Calculated properties

bare W(100) slab, one impact of a neutral 8 eV He atom, normal incidence, impact parameters 1.45 Å to top-layer W and 1.35 Å to W at depth 1.5 Å, slab at 0 K, depth measured from the topmost host atom, positive inward; r²SCAN molecular dynamics (remark: one trajectory, not a mean); depth of the projectile (at 0.7 fs): -3.17 Å; depth of the projectile (at 4 fs): -2.52 Å; depth of the projectile (at 7.3 fs): -1.87 Å; depth of the projectile (at 10.8 fs): -1.22 Å; depth of the projectile (at 14.5 fs): -0.58 Å; depth of the projectile (at 15.3 fs): -0.46 Å